{"compound": "K2TlAsCl6", "space_group": "R3", "system": "(11-20) plane strained biaxially by +0.8%", "method": "MACE-MPA-0 (machine-learned potential)", "volume [Å³/atom]": 33.5}
{"compound": "TaWMoC3", "space_group": "R3", "method": "r2SCAN", "formation energy [eV/atom]": -0.25}
{"compound": "Sc3IrGaAl2Ge2", "space_group": "Amm2", "method": "MN15-L", "density of states within about 0.2 eV of the Fermi level [states/eV per atom]": 0.252}
{"compound": "ordered Cd0.25Zn0.75S0.75Te0.25", "space_group": "P3m1", "system": "ε_[1-100] = +0.75%, uniaxial", "method": "Stillinger-Weber (force field)", "lowest optical phonon at the zone centre (negative if imaginary) [cm⁻¹]": 57.05}